Si5C [P3m1], (11-20) surface, 7.2 Å film
functional: PW91
remark: doubtful: it includes the strain energy of another functional's geometry
surface energy: 0.9 J m⁻²

CaIn2Si2 [P4mm, #99], lanthanum replacing calcium (La_{Ca}), 25% La substitution
functional: DFT-PBEsol
mean density of states in a window of roughly ±0.4 eV centred on E_F: 0.214 states/eV per atom

ZnCl2 [Pna21, #33], (010)-oriented surface, thickness t = 15.6 Å
functional: HSE06@PBE
ionization potential: 8.6 eV

HfZr3CN3 [Pmmm], Mo substituting for Hf, 1 in 4
functional: revPBE
mean density of states in a window of roughly ±0.4 eV centred on E_F: 0.270 states/eV per atom

zinc-blende GaN [F-43m, #216], (110)-oriented surface, thickness t = 20.7 Å
functional: DFT-PBE
ionization potential: 5.6 eV
lab value: GaN (P63mc): ionisation energy 7.5 eV (p-type; sum of electron affinity and band gap)

Co3Pt2Ni2 [I4/mmm, #139]
functional: DFT-PBE
ΔH_f: 0.0 eV/atom

α-quartz SiO2, nitrogen replacing oxygen (N_{O}), 5.56% N substitution
functional: DFT-PBEsol
net spin magnetization integrated over the cell: 1 μ_B
max. atomic spin moment m_s: 0.535 μ_B

HfZr2N3 [I4/mmm, #139], (001)-oriented surface, thickness t = 13.7 Å
functional: DFT (LDA)
mean density of states in a window of roughly ±0.2 eV centred on E_F: 0.326 states/eV per atom

CdZn2S3 [I-4m2, #119], (100)-oriented surface, thickness t = 3.9 Å
functional: PBE+rVV10L
remark: doubtful: it includes the strain energy of another functional's geometry
surface energy: 0.4 J m⁻²

LiMg2Ag3 [P-3m1, #164]
functional: DFT-PBEsol
mean density of states in a window of roughly ±0.4 eV centred on E_F: 0.319 states/eV per atom

ordered MoS0.5SeTe0.5 [P21/m, #11], ultrathin sheet, 2-layer slab
functional: PBE+D3(BJ)
cleaving energy: 0.5 J m⁻²

ordered In0.5Ga0.25Al0.25P [Amm2, #38]
functional: PET-OMAD-S (machine-learned potential)
ΔH_f: -0.3 eV/atom

PtSn4 [Ccce, #68], palladium replacing platinum (Pd_{Pt}), 16.7% Pd substitution
functional: DFT (r2SCAN)
mean density of states in a window of roughly ±0.4 eV centred on E_F: 0.335 states/eV per atom

TiO2 [P6222, #180], neutral native oxygen interstitial (O_{i}), periodic cell with 27 atoms
functional: DFT-PBEsol
calculated maximum bandgap in the neighbourhood of the Fermi energy: 2.485 eV
calculated HOMO-LUMO energy gap ΔE_HL: 2.485 eV
lab value: undoped TiO2 (anatase, I41/amd): band gap 3.2 eV (bulk)

TaNb2N3 [P-6m2, #187], neutral niobium antisite on the tantalum site (Nb_{Ta}), periodic cell with 24 atoms
functional: DFT (LDA)
mean density of states in a window of roughly ±0.4 eV centred on E_F: 0.118 states/eV per atom

PbSn4Se5 [I4/mmm, #139], (100)-oriented surface, thickness t = 4.2 Å
functional: HSE03
ionization potential: 5.0 eV

VW2, (001)-oriented slab, ≈13-Å-thick layer, film plane {110} in the underlying cubic frame
functional: DFT (r2SCAN)
mean density of states in a window of roughly ±0.2 eV centred on E_F: 0.657 states/eV per atom

β-Ge3N4 [P63/m, #176]
functional: PBEsol+D3(BJ)
remark: doubtful: it includes the strain energy of another functional's geometry
ΔH_f: -0.3 eV/atom
lab value: Ge3N4 (phase not stated): formation enthalpy -67 kJ/mol (298 K)

LiBi [P4/mmm], Ge substituting for Bi, 1 in 16
functional: DFT (r2SCAN)
remark: doubtful: the k-mesh, or the interpolation on it, may be too coarse
unit-cell edge length a: 3.320 Å
c-axis lattice parameter: 4.211 Å

K2PtS2 [Immm, #71]
functional: DFT (LDA)
ΔH_f: -1.1 eV/atom

ordered Na0.5Li0.5Ta0.5Nb0.5S3 [R3, #146]
functional: PET-OMat-S (machine-learned potential)
bulk modulus: 36 GPa

ordered Hf0.6Zr0.4N [R-3m, #166]
functional: DFT-PBEsol
mean density of states in a window of roughly ±0.4 eV centred on E_F: 0.289 states/eV per atom

BiSbSeTe2, ultrathin sheet
functional: hybrid DFT (HSE06)
EA: 4.5 eV

lithium niobite (LiNbO2), neutral hydrogen interstitial (H_{i}), 32-atom simulation cell, +1% equibiaxial strain parallel to (0001)
functional: TPSS
calculated maximum bandgap in the neighbourhood of the Fermi energy: 0.859 eV
calculated HOMO-LUMO energy gap ΔE_HL: 0.000 eV